Computed values

| Crystal | System | Functional | Remark | Isotropic component of the ⁹¹Zr hyperfine tensor [MHz] |
|---|---|---|---|---|
| baddeleyite (ZrO2) | Al at the Zr position, charge 0, spin 1/2, about C1 symmetry, nucleus: Zr with 7 O at 2.05 to 2.32 Å, 2.32 Å from the atom with the most spin | PBEsol on HSE06 geometries | a lower, rearranged state exists; the isotropic part is numerically unsure by about 3 MHz; the isotropic part lacks core polarization | 7.07 |